Relaxed structures from a DFT study of Ge on Si's site at the C core of the basal 90° Shockley partial in SiC (P63mc)

They can include metastable forms and reference structures, such as a clean host or a free molecule. Learned potentials proposed many of the starting structures, and made any amorphous part.

The defect in the dipole's cell (C448GeSi447, charge -2), relaxed in r2SCAN:
896
Lattice="19.5304 -20.1947 -1.4829 17.7455 20.1947 1.5496 0 0 12.3107" pbc="T T T"
C 7.011 -2.986 -0.084
Si 5.334 -2.256 -0.099
C 19.112 -17.969 -0.01
Si 20.905 -17.344 -0.019
C 15.696 -15.424 0.011
C 20.989 -15.449 0
Si 17.464 -14.803 0.009
Si 22.779 -14.824 0.002
C 17.503 -12.907 0.023
C 22.818 -12.918 0.024
Si 15.737 -12.279 0.026
Si 21.044 -12.284 0.024
Si 26.39 -12.305 0.044
C 10.429 -10.422 0.029
C 15.737 -10.397 0.038
C 21.054 -10.389 0.038
C 26.4 -10.389 0.047
Si 13.963 -9.784 0.039
Si 19.273 -9.759 0.041
Si 24.621 -9.738 0.044
C 8.648 -7.958 0.006
Si 10.42 -7.364 0.039
C 31.817 -5.314 0.041
Si 6.934 -4.859 -0.032
Si 28.182 -4.55 0.045
C 33.747 -2.811 0.02
C 28.173 -2.584 0.033
Si 31.974 -2.14 0.02
C 13.941 -7.903 0.052
C 19.25 -7.863 0.054
C 24.617 -7.825 0.052
C 29.974 -7.817 0.052
Si 15.696 -7.262 0.057
Si 21.023 -7.226 0.055
Si 26.401 -7.162 0.054
C 10.411 -5.512 0.061
C 15.643 -5.378 0.076
C 20.966 -5.338 0.067
C 26.385 -5.248 0.059
Si 12.138 -4.823 0.08
Si 17.392 -4.728 0.075
Si 22.738 -4.685 0.066
C 12.081 -2.936 0.126
C 17.274 -2.836 0.091
C 22.612 -2.797 0.076
Si 15.483 -2.22 0.108
Si 20.79 -2.183 0.081
Si 26.209 -2.05 0.074
C 15.26 -0.334 0.129
C 20.554 -0.302 0.087
C 25.782 -0.222 0.123
Si 18.762 0.322 0.095
Si 24.023 0.36 0.094
Si 10.315 -2.416 0.151
Si 13.444 0.28 0.178
C 9.864 -0.588 0.418
C 8.299 -0.569 1.095
Si 7.886 -2.399 1.442
C 2.937 -0.318 1.427
Si 4.761 0.293 1.373
C 4.942 2.185 1.437
Si 6.78 2.77 1.441
Si 18.248 -17.333 1.532
C 23.661 -15.469 1.536
C 18.335 -15.44 1.545
Si 20.113 -14.811 1.543
Si 7.767 -7.358 1.539
C 7.779 -5.5 1.522
C 4.44 -2.878 1.453
Si 2.716 -2.214 1.461
C 34.898 -0.29 1.539
C 29.665 -0.184 1.499
Si 36.691 0.333 1.531
Si 31.424 0.382 1.531
C 31.597 2.276 1.55
Si 33.361 2.879 1.55
C 6.823 4.68 1.495
C 12.207 9.784 1.55
Si 10.43 10.451 1.542
C 15.802 12.311 1.535
C 21.1 12.281 1.535
Si 17.585 12.933 1.532
Si 22.872 12.881 1.536
Si 12.243 12.984 1.534
C 17.648 14.824 1.515
C 22.909 14.759 1.514
Si 14.101 15.491 1.518
Si 19.437 15.451 1.508
C 19.56 17.348 1.48
Si 17.815 17.997 1.488
Si 14.833 -14.782 1.552
C 14.86 -12.895 1.563
C 20.155 -12.911 1.56
C 25.491 -12.94 1.576
Si 13.091 -12.28 1.565
Si 18.384 -12.283 1.563
Si 23.714 -12.289 1.567
C 13.089 -10.409 1.574
C 18.39 -10.393 1.577
C 23.727 -10.385 1.579
Si 11.313 -9.815 1.571
Si 16.614 -9.766 1.58
Si 21.943 -9.75 1.58
Si 27.292 -9.735 1.589
C 11.302 -7.95 1.578
C 16.588 -7.876 1.594
C 21.928 -7.848 1.592
C 27.297 -7.81 1.592
Si 13.053 -7.302 1.593
Si 18.352 -7.242 1.596
Si 23.708 -7.2 1.593
Si 29.08 -7.154 1.59
C 13.018 -5.426 1.616
C 18.293 -5.355 1.611
C 23.664 -5.307 1.602
C 29.095 -5.225 1.584
Si 9.541 -4.923 1.602
Si 14.754 -4.757 1.62
Si 20.053 -4.711 1.609
Si 25.446 -4.631 1.602
Si 30.927 -4.647 1.578
C 14.656 -2.867 1.647
C 19.928 -2.82 1.62
C 31.01 -2.756 1.564
C 25.342 -2.743 1.613
Si 18.124 -2.201 1.63
Si 34.675 -2.182 1.554
Si 23.483 -2.146 1.616
Si 29.213 -2.021 1.558
C 17.91 -0.316 1.639
C 23.18 -0.278 1.63
Si 21.403 0.336 1.625
C 10.506 2.163 1.636
C 15.933 2.203 1.633
C 21.239 2.23 1.61
C 26.428 2.382 1.599
Si 12.309 2.791 1.635
Si 17.699 2.837 1.617
Si 22.988 2.869 1.604
Si 28.166 3.002 1.56
C 12.242 4.689 1.596
C 17.612 4.728 1.594
C 22.918 4.758 1.588
C 28.18 4.863 1.566
Si 8.627 5.299 1.558
Si 14.024 5.341 1.593
Si 19.38 5.363 1.589
Si 24.668 5.417 1.583
Si 29.948 5.44 1.566
C 8.637 7.228 1.552
C 13.993 7.247 1.572
C 19.338 7.258 1.573
C 24.642 7.294 1.574
C 29.956 7.316 1.574
Si 12.205 7.873 1.565
Si 17.56 7.88 1.57
Si 22.871 7.886 1.571
Si 28.179 7.91 1.574
C 17.551 9.772 1.554
C 22.856 9.762 1.559
Si 15.777 10.411 1.551
Si 21.09 10.393 1.553
Si 26.398 10.371 1.566
C 9.555 -3.09 1.666
Si 12.878 -2.272 1.672
C 12.653 -0.396 1.748
Si 16.106 0.309 1.661
Si 26.643 0.511 1.679
Ge 10.724 0.197 1.909
Si 7.49 0.202 2.752
C 5.621 -0.362 2.882
Si 6.934 -4.86 3.046
C 7.01 -2.986 2.995
Si 5.333 -2.257 2.979
Si 2.078 0.321 2.976
Si 28.801 0.53 3.024
C 7.689 2.105 2.97
C 2.248 2.214 2.997
Si 4.059 2.828 2.985
Si 5.932 5.338 3.036
Si 22.071 15.419 3.045
C 16.904 17.363 3.033
C 19.112 -17.969 3.068
Si 20.905 -17.345 3.058
C 15.696 -15.424 3.088
C 20.989 -15.449 3.078
Si 17.464 -14.803 3.087
Si 22.779 -14.824 3.079
C 17.503 -12.907 3.1
C 22.818 -12.918 3.101
Si 15.737 -12.279 3.104
Si 21.044 -12.284 3.102
Si 26.39 -12.305 3.122
C 10.429 -10.422 3.107
C 15.737 -10.397 3.116
C 21.054 -10.389 3.116
C 26.4 -10.389 3.125
Si 13.963 -9.784 3.116
Si 19.273 -9.759 3.118
Si 24.62 -9.738 3.121
C 8.648 -7.958 3.084
C 13.941 -7.903 3.13
C 19.25 -7.863 3.132
C 24.617 -7.825 3.13
C 29.974 -7.817 3.13
Si 10.42 -7.364 3.116
Si 15.696 -7.262 3.136
Si 21.023 -7.226 3.133
Si 26.401 -7.162 3.131
C 10.41 -5.513 3.139
C 20.966 -5.338 3.145
C 31.817 -5.314 3.118
C 26.385 -5.248 3.137
Si 22.738 -4.685 3.144
Si 28.182 -4.55 3.122
C 33.747 -2.811 3.097
C 28.173 -2.584 3.111
Si 31.974 -2.14 3.097
C 32.265 -0.26 3.073
Si 34.046 0.348 3.078
C 34.216 2.241 3.086
C 23.857 2.257 3.144
C 29.012 2.397 3.091
Si 9.541 2.715 3.138
Si 20.355 2.849 3.148
Si 25.573 2.947 3.137
Si 30.764 2.932 3.091
C 9.526 4.643 3.118
C 14.934 4.714 3.136
C 20.272 4.738 3.13
C 25.545 4.822 3.123
C 30.817 4.815 3.102
Si 11.321 5.307 3.127
Si 16.71 5.355 3.13
Si 22.033 5.375 3.125
Si 27.303 5.452 3.109
C 11.311 7.229 3.106
C 16.671 7.254 3.112
C 21.994 7.265 3.112
C 27.295 7.32 3.112
Si 9.531 7.876 3.092
Si 14.886 7.878 3.109
Si 20.221 7.88 3.109
Si 25.521 7.901 3.112
C 9.538 9.797 3.081
C 14.883 9.776 3.092
C 20.207 9.766 3.095
C 25.511 9.767 3.105
Si 13.106 10.424 3.087
Si 18.439 10.403 3.09
Si 23.739 10.378 3.096
C 13.129 12.332 3.075
C 18.459 12.299 3.073
C 23.739 12.254 3.08
Si 14.921 12.949 3.072
Si 20.235 12.916 3.071
C 14.98 14.842 3.058
C 20.291 14.805 3.051
Si 16.781 15.467 3.052
C 15.643 -5.378 3.156
Si 12.137 -4.822 3.159
Si 17.392 -4.728 3.154
C 12.078 -2.933 3.202
C 17.275 -2.836 3.17
C 22.612 -2.797 3.154
Si 10.31 -2.423 3.243
Si 15.483 -2.22 3.187
Si 20.79 -2.183 3.159
Si 26.209 -2.05 3.152
C 15.263 -0.333 3.216
C 20.554 -0.302 3.165
C 25.782 -0.223 3.2
Si 18.762 0.322 3.174
Si 24.023 0.36 3.171
C 13.242 2.173 3.186
C 18.597 2.216 3.158
Si 15.018 2.821 3.168
Si 13.446 0.279 3.266
C 9.862 -0.611 3.594
C 8.295 -0.569 4.191
C 4.439 -2.878 4.531
Si 7.881 -2.403 4.525
Si 2.716 -2.215 4.539
C 2.937 -0.318 4.505
Si 4.761 0.292 4.452
C 4.942 2.184 4.515
Si 6.78 2.77 4.519
C 18.018 19.892 4.549
Si 18.248 -17.333 4.61
C 23.661 -15.469 4.614
C 18.335 -15.44 4.622
Si 14.833 -14.782 4.63
Si 20.113 -14.811 4.621
C 14.86 -12.895 4.641
C 20.155 -12.911 4.638
Si 13.091 -12.28 4.643
Si 18.384 -12.283 4.641
Si 23.714 -12.289 4.645
Si 11.313 -9.815 4.648
Si 7.766 -7.36 4.617
C 7.777 -5.503 4.601
C 31.01 -2.756 4.642
Si 34.675 -2.182 4.632
Si 29.213 -2.021 4.635
C 34.898 -0.29 4.617
C 29.665 -0.184 4.577
Si 36.691 0.333 4.609
Si 31.424 0.382 4.608
C 31.597 2.276 4.627
Si 33.361 2.879 4.627
Si 28.166 3.002 4.638
C 6.822 4.68 4.573
C 28.18 4.863 4.644
Si 8.626 5.299 4.638
Si 29.948 5.44 4.643
C 8.637 7.229 4.631
C 13.991 7.243 4.65
Si 12.205 7.872 4.643
Si 17.56 7.88 4.648
Si 22.871 7.886 4.649
C 12.207 9.784 4.628
C 17.551 9.771 4.632
C 22.856 9.762 4.637
Si 15.777 10.411 4.628
Si 21.09 10.392 4.631
Si 26.398 10.371 4.644
Si 10.43 10.45 4.62
C 15.802 12.311 4.613
C 21.1 12.28 4.613
Si 17.585 12.933 4.61
Si 22.872 12.881 4.614
Si 12.243 12.984 4.612
C 17.648 14.824 4.593
C 22.908 14.759 4.592
Si 14.101 15.491 4.595
Si 19.437 15.451 4.585
C 19.561 17.348 4.558
Si 17.816 17.996 4.566
C 25.491 -12.94 4.653
C 13.089 -10.409 4.652
C 18.39 -10.393 4.655
C 23.727 -10.385 4.657
Si 16.614 -9.766 4.657
Si 21.943 -9.75 4.657
Si 27.292 -9.735 4.667
C 11.302 -7.95 4.656
C 16.588 -7.876 4.672
C 21.928 -7.848 4.669
C 27.298 -7.811 4.669
Si 13.053 -7.302 4.67
Si 18.352 -7.242 4.674
Si 23.708 -7.2 4.671
Si 29.081 -7.154 4.668
C 13.017 -5.426 4.693
C 18.293 -5.355 4.689
C 23.664 -5.307 4.68
C 29.095 -5.225 4.662
Si 9.539 -4.93 4.682
Si 14.751 -4.754 4.698
Si 20.053 -4.711 4.687
Si 25.446 -4.631 4.679
Si 30.927 -4.647 4.656
C 14.648 -2.86 4.724
C 19.928 -2.82 4.698
C 25.342 -2.743 4.69
Si 12.865 -2.261 4.749
Si 18.125 -2.2 4.708
Si 23.483 -2.146 4.694
C 17.911 -0.315 4.719
C 23.18 -0.278 4.708
Si 16.108 0.309 4.742
Si 21.403 0.336 4.703
C 10.508 2.087 4.719
C 15.933 2.204 4.711
C 21.239 2.23 4.688
C 26.428 2.382 4.676
Si 12.302 2.772 4.714
Si 17.699 2.838 4.695
Si 22.988 2.869 4.681
C 12.236 4.676 4.673
C 17.612 4.728 4.672
C 22.918 4.758 4.666
Si 14.021 5.335 4.67
Si 19.38 5.363 4.666
Si 24.668 5.417 4.661
C 19.338 7.258 4.65
C 24.642 7.294 4.652
C 29.956 7.316 4.652
Si 28.179 7.91 4.652
C 9.548 -3.103 4.75
C 12.575 -0.376 4.826
Si 26.643 0.511 4.756
Si 10.705 0.187 4.982
Si 7.488 0.203 5.831
C 5.62 -0.362 5.962
C 7.686 2.105 6.048
C 19.112 -17.969 6.145
Si 20.905 -17.344 6.136
Si 6.933 -4.86 6.126
C 7.007 -2.987 6.077
Si 5.332 -2.256 6.059
Si 2.078 0.321 6.054
Si 28.801 0.53 6.102
C 2.247 2.214 6.074
Si 4.058 2.828 6.062
Si 5.932 5.337 6.113
Si 14.921 12.949 6.15
Si 20.235 12.916 6.148
C 14.98 14.842 6.136
C 20.291 14.805 6.128
Si 22.071 15.418 6.123
Si 16.78 15.467 6.129
C 16.904 17.363 6.11
C 15.696 -15.424 6.166
C 20.989 -15.449 6.155
Si 17.464 -14.803 6.164
Si 22.779 -14.824 6.157
C 17.503 -12.907 6.178
C 22.818 -12.918 6.179
Si 15.737 -12.28 6.181
Si 21.043 -12.284 6.179
Si 26.39 -12.306 6.199
C 10.429 -10.422 6.184
C 15.737 -10.398 6.193
C 21.054 -10.389 6.193
C 26.401 -10.39 6.203
Si 13.963 -9.784 6.194
Si 19.273 -9.759 6.196
Si 24.621 -9.739 6.199
C 8.648 -7.958 6.161
C 13.941 -7.903 6.207
C 19.25 -7.863 6.21
C 24.617 -7.825 6.208
C 29.974 -7.817 6.208
Si 10.42 -7.366 6.195
Si 15.696 -7.261 6.213
Si 21.023 -7.226 6.211
Si 26.402 -7.162 6.209
C 10.412 -5.515 6.218
C 15.642 -5.376 6.232
C 20.966 -5.338 6.223
C 31.817 -5.314 6.196
C 26.385 -5.248 6.214
Si 12.137 -4.822 6.236
Si 17.391 -4.727 6.231
Si 22.738 -4.685 6.222
Si 28.182 -4.55 6.2
C 17.272 -2.835 6.247
C 22.612 -2.797 6.232
C 33.747 -2.811 6.175
C 28.173 -2.584 6.188
Si 20.791 -2.183 6.237
Si 31.974 -2.14 6.175
Si 26.209 -2.05 6.229
C 20.554 -0.302 6.244
C 32.265 -0.26 6.15
Si 34.046 0.348 6.156
Si 24.023 0.36 6.249
C 18.597 2.216 6.236
C 34.216 2.241 6.164
C 23.857 2.257 6.222
C 29.012 2.397 6.169
Si 9.543 2.696 6.213
Si 15.017 2.82 6.246
Si 20.355 2.849 6.225
Si 25.574 2.947 6.215
Si 30.764 2.932 6.169
C 9.528 4.631 6.192
C 14.933 4.712 6.214
C 20.272 4.738 6.208
C 25.545 4.822 6.201
C 30.817 4.815 6.18
Si 11.32 5.302 6.204
Si 16.709 5.354 6.208
Si 22.033 5.375 6.203
Si 27.303 5.452 6.186
C 11.311 7.225 6.184
C 16.67 7.253 6.189
C 21.994 7.265 6.19
C 27.295 7.32 6.189
Si 9.531 7.876 6.17
Si 14.885 7.876 6.186
Si 20.221 7.88 6.187
Si 25.521 7.901 6.189
C 9.538 9.796 6.159
C 14.883 9.775 6.17
C 20.207 9.766 6.172
C 25.511 9.767 6.183
Si 13.106 10.423 6.165
Si 18.439 10.403 6.168
Si 23.739 10.378 6.174
C 13.129 12.332 6.152
C 18.459 12.299 6.151
C 23.738 12.253 6.157
C 12.079 -2.935 6.279
Si 10.315 -2.412 6.31
Si 15.479 -2.219 6.264
C 15.248 -0.333 6.289
C 25.782 -0.222 6.278
Si 13.425 0.28 6.34
Si 18.762 0.322 6.252
C 13.241 2.173 6.266
C 9.891 -0.576 6.614
C 8.305 -0.561 7.261
Si 4.759 0.293 7.529
C 4.438 -2.878 7.61
Si 7.888 -2.396 7.599
Si 2.715 -2.214 7.617
C 2.936 -0.318 7.582
C 4.942 2.185 7.592
Si 6.779 2.77 7.596
C 6.822 4.68 7.65
C 19.56 17.348 7.636
Si 17.815 17.996 7.644
C 18.018 19.892 7.627
Si 18.248 -17.333 7.688
C 23.661 -15.468 7.691
C 18.335 -15.44 7.7
Si 14.833 -14.782 7.707
Si 20.113 -14.811 7.698
C 14.86 -12.895 7.718
C 20.155 -12.911 7.715
C 25.491 -12.94 7.731
Si 13.091 -12.28 7.72
Si 18.384 -12.283 7.719
Si 23.714 -12.289 7.722
C 13.089 -10.409 7.73
C 18.39 -10.393 7.732
C 23.727 -10.385 7.735
Si 11.313 -9.815 7.726
Si 16.613 -9.766 7.735
Si 21.943 -9.75 7.735
Si 27.292 -9.735 7.744
C 11.302 -7.951 7.734
C 16.588 -7.876 7.749
C 21.928 -7.848 7.747
C 27.298 -7.811 7.747
Si 7.767 -7.359 7.694
Si 13.053 -7.302 7.748
Si 23.708 -7.2 7.748
Si 29.081 -7.154 7.745
C 7.779 -5.501 7.678
C 29.095 -5.225 7.74
Si 30.927 -4.647 7.733
C 31.01 -2.756 7.719
Si 34.675 -2.182 7.709
Si 29.213 -2.021 7.713
C 34.898 -0.29 7.695
C 29.665 -0.184 7.654
Si 36.691 0.333 7.687
Si 31.424 0.382 7.686
C 31.597 2.276 7.705
Si 33.361 2.879 7.705
Si 28.166 3.002 7.715
C 17.611 4.727 7.75
C 22.918 4.758 7.744
C 28.18 4.863 7.722
Si 8.628 5.294 7.713
Si 14.02 5.335 7.748
Si 19.38 5.363 7.744
Si 24.668 5.417 7.739
Si 29.948 5.44 7.721
C 8.637 7.225 7.707
C 13.991 7.243 7.727
C 19.338 7.258 7.728
C 24.642 7.294 7.73
C 29.956 7.316 7.73
Si 12.204 7.871 7.721
Si 17.559 7.88 7.726
Si 22.871 7.886 7.727
Si 28.18 7.91 7.729
C 12.207 9.783 7.705
C 17.551 9.771 7.71
C 22.856 9.762 7.715
Si 15.777 10.41 7.706
Si 21.09 10.392 7.709
Si 26.398 10.37 7.722
Si 10.43 10.45 7.698
C 15.802 12.311 7.691
C 21.1 12.28 7.691
Si 17.585 12.932 7.687
Si 22.871 12.881 7.692
Si 12.243 12.984 7.689
C 17.648 14.824 7.671
C 22.908 14.759 7.67
Si 14.101 15.491 7.673
Si 19.436 15.451 7.663
Si 18.352 -7.242 7.751
C 13.017 -5.426 7.771
C 18.292 -5.355 7.766
C 23.664 -5.307 7.757
Si 9.541 -4.924 7.757
Si 14.751 -4.754 7.775
Si 20.053 -4.71 7.764
Si 25.446 -4.631 7.757
C 9.555 -3.092 7.821
C 14.647 -2.86 7.802
C 19.927 -2.82 7.775
C 25.343 -2.743 7.768
Si 12.865 -2.261 7.827
Si 18.122 -2.2 7.785
Si 23.483 -2.146 7.771
C 17.906 -0.315 7.794
C 23.181 -0.277 7.785
Si 16.1 0.309 7.817
Si 21.404 0.336 7.781
Si 26.643 0.511 7.834
C 10.508 2.087 7.799
C 15.932 2.203 7.788
C 21.24 2.23 7.766
C 26.428 2.382 7.754
Si 12.302 2.772 7.793
Si 17.698 2.837 7.773
Si 22.988 2.869 7.759
C 12.235 4.675 7.751
C 12.573 -0.377 7.908
Si 10.703 0.185 8.046
Si 7.49 0.206 8.905
C 5.62 -0.361 9.038
Si 5.333 -2.256 9.135
Si 2.077 0.321 9.132
C 7.686 2.106 9.125
Si 4.058 2.828 9.14
C 19.112 -17.969 9.223
Si 20.905 -17.344 9.214
C 15.696 -15.424 9.244
C 20.989 -15.449 9.233
Si 17.464 -14.803 9.242
Si 22.779 -14.824 9.235
C 8.648 -7.958 9.239
Si 6.934 -4.858 9.202
C 7.011 -2.984 9.151
C 32.265 -0.26 9.228
Si 34.046 0.348 9.234
Si 28.801 0.53 9.179
C 2.247 2.214 9.152
C 34.216 2.241 9.242
C 29.012 2.397 9.247
Si 30.764 2.932 9.247
Si 5.932 5.338 9.19
Si 9.531 7.876 9.246
C 9.538 9.796 9.236
C 14.883 9.775 9.247
C 20.207 9.766 9.25
Si 13.106 10.424 9.242
Si 18.439 10.403 9.246
C 13.129 12.332 9.23
C 18.459 12.299 9.229
C 23.739 12.254 9.235
Si 14.921 12.949 9.227
Si 20.235 12.916 9.226
C 14.98 14.842 9.213
C 20.291 14.805 9.206
Si 22.07 15.419 9.201
Si 16.78 15.467 9.207
C 16.904 17.363 9.188
C 17.503 -12.907 9.256
C 22.818 -12.918 9.257
Si 15.737 -12.28 9.259
Si 21.044 -12.284 9.257
Si 26.39 -12.305 9.276
C 10.429 -10.422 9.262
C 15.737 -10.398 9.271
C 21.054 -10.389 9.271
C 26.4 -10.389 9.28
Si 13.963 -9.784 9.271
Si 19.273 -9.759 9.274
Si 24.621 -9.738 9.277
C 13.941 -7.903 9.285
C 19.25 -7.863 9.287
C 24.617 -7.825 9.285
C 29.974 -7.817 9.285
Si 10.42 -7.364 9.271
Si 15.696 -7.261 9.291
Si 21.023 -7.226 9.288
Si 26.401 -7.162 9.287
C 10.412 -5.514 9.293
C 15.642 -5.376 9.31
C 20.966 -5.338 9.3
C 31.817 -5.314 9.274
C 26.385 -5.248 9.292
Si 12.138 -4.822 9.313
Si 17.391 -4.727 9.309
Si 22.738 -4.685 9.299
Si 28.182 -4.55 9.278
C 17.272 -2.835 9.325
C 22.612 -2.797 9.309
C 33.747 -2.811 9.253
C 28.173 -2.584 9.266
Si 15.479 -2.219 9.342
Si 20.79 -2.183 9.314
Si 31.974 -2.14 9.253
Si 26.209 -2.05 9.307
C 20.554 -0.302 9.32
Si 18.762 0.322 9.327
Si 24.024 0.36 9.327
C 13.241 2.173 9.343
C 18.597 2.216 9.313
C 23.857 2.257 9.299
Si 9.543 2.697 9.29
Si 15.017 2.82 9.324
Si 20.355 2.849 9.303
Si 25.574 2.947 9.292
C 9.528 4.632 9.27
C 14.933 4.712 9.292
C 20.272 4.738 9.285
C 25.545 4.822 9.278
C 30.817 4.815 9.258
Si 11.32 5.302 9.281
Si 16.709 5.354 9.285
Si 22.033 5.375 9.28
Si 27.303 5.452 9.264
C 11.311 7.226 9.261
C 16.67 7.253 9.267
C 21.994 7.265 9.267
C 27.295 7.32 9.267
Si 14.885 7.876 9.264
Si 20.221 7.88 9.264
Si 25.521 7.901 9.267
C 25.511 9.766 9.261
Si 23.739 10.378 9.252
C 12.081 -2.935 9.358
Si 10.318 -2.411 9.386
C 15.247 -0.333 9.367
C 25.782 -0.222 9.356
Si 13.423 0.28 9.419
C 9.893 -0.577 9.681
C 8.305 -0.562 10.333
Si 4.759 0.293 10.606
C 4.439 -2.878 10.686
Si 7.889 -2.396 10.675
Si 2.716 -2.214 10.694
C 2.936 -0.318 10.659
C 29.665 -0.184 10.732
C 4.941 2.185 10.669
Si 6.778 2.771 10.673
C 6.822 4.681 10.727
C 17.648 14.824 10.748
C 22.909 14.76 10.747
Si 19.436 15.451 10.741
C 19.56 17.348 10.713
Si 17.815 17.997 10.721
C 18.017 19.892 10.705
Si 18.248 -17.333 10.765
C 23.661 -15.469 10.769
C 18.335 -15.44 10.778
Si 14.833 -14.782 10.785
Si 20.113 -14.811 10.776
C 14.86 -12.895 10.796
C 20.155 -12.911 10.793
C 25.491 -12.94 10.809
Si 13.091 -12.28 10.798
Si 18.384 -12.283 10.796
Si 23.714 -12.289 10.8
C 13.089 -10.409 10.807
C 18.39 -10.393 10.81
C 23.727 -10.385 10.812
Si 11.313 -9.815 10.804
Si 16.614 -9.766 10.812
Si 21.943 -9.75 10.813
Si 27.292 -9.735 10.822
C 11.302 -7.95 10.811
C 16.588 -7.876 10.827
C 21.928 -7.848 10.825
C 27.298 -7.81 10.825
Si 7.767 -7.358 10.771
Si 13.053 -7.303 10.825
Si 18.352 -7.242 10.829
Si 23.708 -7.2 10.826
Si 29.08 -7.154 10.823
C 7.779 -5.501 10.755
C 13.017 -5.427 10.848
C 18.293 -5.355 10.843
C 23.664 -5.307 10.835
C 29.095 -5.225 10.817
Si 9.541 -4.925 10.833
Si 20.053 -4.711 10.842
Si 25.446 -4.631 10.835
Si 30.927 -4.647 10.811
C 31.01 -2.756 10.797
C 25.342 -2.743 10.846
Si 34.675 -2.182 10.787
Si 23.483 -2.146 10.849
Si 29.213 -2.021 10.791
C 34.898 -0.29 10.772
Si 36.691 0.333 10.765
Si 31.424 0.382 10.764
C 21.239 2.23 10.843
C 31.597 2.276 10.783
C 26.428 2.382 10.832
Si 22.988 2.869 10.837
Si 33.361 2.879 10.783
Si 28.166 3.002 10.793
C 12.236 4.677 10.829
C 17.612 4.728 10.827
C 22.918 4.758 10.821
C 28.18 4.863 10.799
Si 8.627 5.299 10.789
Si 14.021 5.336 10.826
Si 19.38 5.363 10.821
Si 24.668 5.417 10.816
Si 29.948 5.44 10.799
C 8.637 7.228 10.784
C 13.991 7.243 10.805
C 19.338 7.258 10.806
C 24.642 7.294 10.807
C 29.956 7.316 10.807
Si 12.205 7.873 10.798
Si 17.56 7.88 10.803
Si 22.871 7.886 10.804
Si 28.18 7.91 10.807
C 12.207 9.784 10.783
C 17.551 9.771 10.787
C 22.856 9.762 10.792
Si 15.777 10.411 10.783
Si 21.09 10.393 10.786
Si 26.398 10.371 10.799
Si 10.43 10.45 10.775
C 15.802 12.311 10.768
C 21.1 12.281 10.769
Si 17.585 12.933 10.765
Si 22.872 12.881 10.769
Si 12.243 12.984 10.767
Si 14.101 15.491 10.751
Si 14.751 -4.754 10.853
C 9.555 -3.095 10.895
C 14.648 -2.86 10.88
C 19.928 -2.82 10.853
Si 12.865 -2.26 10.906
Si 18.124 -2.2 10.862
C 17.91 -0.315 10.87
C 23.18 -0.278 10.863
Si 16.107 0.309 10.892
Si 21.403 0.336 10.858
Si 26.643 0.511 10.912
C 10.507 2.089 10.875
C 15.933 2.203 10.865
Si 12.302 2.773 10.871
Si 17.699 2.838 10.85
C 12.571 -0.376 10.988
Si 10.695 0.187 11.118
Si 7.487 0.207 11.981
C 5.619 -0.36 12.114
Si 2.077 0.321 12.209
C 7.686 2.108 12.201
C 2.248 2.214 12.23
Si 4.059 2.828 12.218
C 32.265 -0.26 12.306
Si 34.046 0.348 12.312
Si 28.801 0.53 12.257
C 34.216 2.241 12.319
C 29.012 2.397 12.324
Si 30.764 2.932 12.324
C 9.526 4.642 12.343
C 30.817 4.815 12.335
Si 5.932 5.338 12.268
Si 27.302 5.452 12.342
C 11.311 7.229 12.339
C 16.671 7.254 12.345
C 21.994 7.265 12.345
C 27.295 7.32 12.345
Si 9.531 7.877 12.324
Si 14.886 7.878 12.341
Si 20.221 7.88 12.342
Si 25.521 7.901 12.345
C 9.538 9.797 12.314
C 14.883 9.776 12.325
C 20.207 9.766 12.328
C 25.511 9.767 12.338
Si 13.106 10.424 12.32
Si 18.439 10.403 12.323
Si 23.739 10.378 12.329
C 13.129 12.332 12.308
C 18.459 12.299 12.307
C 23.739 12.254 12.313
Si 14.921 12.949 12.305
Si 20.235 12.916 12.304
C 14.98 14.842 12.291
C 20.291 14.806 12.284
Si 22.071 15.419 12.278
Si 16.78 15.467 12.285
C 16.904 17.363 12.266
C 13.243 2.174 12.421
C 18.597 2.216 12.391
C 23.857 2.257 12.377
Si 9.541 2.712 12.36
Si 15.018 2.821 12.401
Si 20.355 2.849 12.381
Si 25.573 2.947 12.37
C 14.934 4.714 12.37
C 20.272 4.738 12.363
C 25.545 4.822 12.356
Si 11.321 5.307 12.358
Si 16.71 5.355 12.363
Si 22.033 5.375 12.358
C 18.018 19.892 13.782
